Simulation summary

r²SCAN predicts that Ni13Ga9 in C2/m has a CIELAB lightness L* of 77, a CIELAB red-green coordinate a* of 3, a color parameter b* of 15 and a chroma C* of 15.

r²SCAN predicts that SnNb3S6 in P63/mcm has a CIELAB lightness L* of 68, a CIELAB red-green coordinate a* of 0.00, a color parameter b* of -1 and a chroma C* of 1.

r²SCAN gives Hf4Co4Si7 in I4/mmm a CIELAB lightness L* of 73, a CIELAB red-green coordinate a* of 1, a color parameter b* of 0.00 and a chroma C* of 1.

r²SCAN gives TiWN2 in P4/mmm a CIELAB lightness L* of 95, a CIELAB red-green coordinate a* of -1, a color parameter b* of 6 and a chroma C* of 7.

r²SCAN gives Sc8Si3Te4Se in R-3m a CIELAB lightness L* of 68, a CIELAB red-green coordinate a* of 6, a color parameter b* of 1 and a chroma C* of 6.

r2SCAN+rVV10 gives Y2As in Cmcm a CIELAB lightness L* of 68, a CIELAB red-green coordinate a* of 3, a color parameter b* of 11 and a chroma C* of 11.

r²SCAN predicts that BaZnAsO in P-3m1 has a CIELAB lightness L* of 58, a CIELAB red-green coordinate a* of 1, a color parameter b* of -1 and a chroma C* of 2.

r²SCAN predicts that MoFe2Ni in P4/mmm has a CIELAB lightness L* of 85, a CIELAB red-green coordinate a* of 1, a color parameter b* of -1 and a chroma C* of 2.

r²SCAN gives RhZn6 in Fm-3m a CIELAB lightness L* of 74, a CIELAB red-green coordinate a* of 11, a color parameter b* of -3 and a chroma C* of 12.

r²SCAN gives NbPN3 in Amm2 a CIELAB lightness L* of 59, a CIELAB red-green coordinate a* of -3, a color parameter b* of 12 and a chroma C* of 12.

r²SCAN predicts that ErPt in Pnma has a CIELAB lightness L* of 72, a CIELAB red-green coordinate a* of 4, a color parameter b* of -3 and a chroma C* of 5.

r²SCAN predicts that MgPdCuIn in F-43m has a CIELAB lightness L* of 70, a CIELAB red-green coordinate a* of 37, a color parameter b* of -6 and a chroma C* of 38.

r²SCAN predicts that MoRh4Pt4 in P1 has a CIELAB lightness L* of 90, a CIELAB red-green coordinate a* of 0.00, a color parameter b* of 2 and a chroma C* of 2.

r²SCAN predicts that YRhIrB2 in I-4m2 has a CIELAB lightness L* of 71, a CIELAB red-green coordinate a* of 2, a color parameter b* of 1 and a chroma C* of 2.

r²SCAN predicts that ScTi2AlN in P4/mmm has a CIELAB lightness L* of 76, a CIELAB red-green coordinate a* of 1, a color parameter b* of -6 and a chroma C* of 6.

r²SCAN predicts that La3Ge7 in Cmmm has a CIELAB lightness L* of 80, a CIELAB red-green coordinate a* of 4, a color parameter b* of 3 and a chroma C* of 5.

r2SCAN+rVV10 predicts that SnTe2 in R-3m has a CIELAB lightness L* of 72, a CIELAB red-green coordinate a* of -2, a color parameter b* of 14 and a chroma C* of 14.

r²SCAN predicts that Sr2Zn4InGa3 in P-4m2 has a CIELAB lightness L* of 78, a CIELAB red-green coordinate a* of -4, a color parameter b* of 0.00 and a chroma C* of 4.

r²SCAN gives RhPtGe2 in P21/m a CIELAB lightness L* of 77, a CIELAB red-green coordinate a* of -1, a color parameter b* of 0.00 and a chroma C* of 1.

r²SCAN gives Ca6Au5P in Immm a CIELAB lightness L* of 77, a CIELAB red-green coordinate a* of -2, a color parameter b* of 7 and a chroma C* of 7.

r²SCAN predicts that Ti2NiRh2 in Cmc21 has a CIELAB lightness L* of 80, a CIELAB red-green coordinate a* of 0.00, a color parameter b* of 0.00 and a chroma C* of 0.00.

r²SCAN predicts that Hf3Mn2Cu in P4/mmm has a CIELAB lightness L* of 72, a CIELAB red-green coordinate a* of 0.00, a color parameter b* of 3 and a chroma C* of 3.

r²SCAN predicts that YRh2Ga2 in I4/mmm has a CIELAB lightness L* of 79, a CIELAB red-green coordinate a* of -2, a color parameter b* of 7 and a chroma C* of 7.

r²SCAN gives IrZn4 in I4/m a CIELAB lightness L* of 78, a CIELAB red-green coordinate a* of 0.00, a color parameter b* of 1 and a chroma C* of 1.